When KEu(CO3)2 [C2/c] is calculated with r2SCAN meta-GGA, the heat of formation is -2.14 eV atom⁻¹.
We ran r2SCAN meta-GGA on Mn2Ti3Hf [#123] and found that its shear modulus is 39.3 GPa, its modulus of elasticity in tension is 101 GPa, its Poisson ratio (ν) is 0.28, its ρ is 7.31 g/cm3, its bulk modulus is 75.4 GPa and its universal anisotropy index (5G_V/G_R + K_V/K_R − 6) is 0.87.